Computed values

Calculations on the point defect N_i in β-Ga2O3 (charge +2, spin 1/2, about C1 symmetry, nucleus: Ga with 6 O at 1.90 to 2.05 Å, 2.77 Å from the atom with the most spin) with HSE yield a CQ(⁶⁹Ga) of 7.72 MHz, an asymmetry parameter of the electric-field-gradient (EFG) tensor of 0.61, a spin-up minus spin-down electron count in the atom's Voronoi cell of 0.014 electrons, a s-orbital spin population in the atom's PAW sphere of 0.007 electrons, a net p-electron spin within the atom's projector augmented-wave sphere of 0.009 electrons and an integrated d spin density inside the atomic PAW sphere of 0.004 electrons.